Computed values

One impact of a neutral 15 eV He atom on clean W(100) surface (incident along the normal, on a line that passes 1.19 Å from W at the top and 1.11 Å from W 1.5 Å below the top, slab at 0 K) was studied in r2SCAN molecular dynamics (remark: not checked against measurements; one trajectory, not a mean), where its final count N_broken of broken slab bonds equals 0.00.

Within r2SCAN molecular dynamics, one impact of a neutral 14.3 eV Xe atom on bare Pt(111) (incident at 45° from the normal, on a line that passes 0.94 Å from Pt at the top and 1.90 Å from Pt at the top, slab at 0 K) (remark: not checked against measurements; one trajectory, not a mean) is found to have a final count N_broken of broken slab bonds of 0.00.

One impact of a neutral 25 eV Ar atom on fluorinated monoclinic HfO2(-111) at a coverage of 18.3 F nm⁻² (incident along the normal, aimed at a point 0.1 Å from the highest Hf atom, on a line that passes 0.54 Å from F 1.8 Å above the top and 0.10 Å from Hf at the top, slab at 0 K) was studied in r2SCAN molecular dynamics (remark: not checked against measurements; one trajectory, not a mean), where its number of the slab's bonds left broken (between the atoms that remain, after relaxing) equals 7 and its number of new bonds in the slab (between the atoms that remain, after relaxing) equals 5.

One impact of a neutral 25 eV Ar atom on (100)-oriented Si slab with a 2×1 reconstruction and every dimer atom singly terminated by F (incident along the normal, aimed at a point 0.1 Å from the highest Si atom, on a line that passes 0.59 Å from F 1.5 Å above the top and 0.10 Å from Si at the top, slab at 0 K) was studied in r2SCAN molecular dynamics (remark: not checked against measurements; one trajectory, not a mean), where its number of the slab's bonds left broken (between the atoms that remain, after relaxing) equals 2 and its number of new bonds in the slab (between the atoms that remain, after relaxing) equals 2.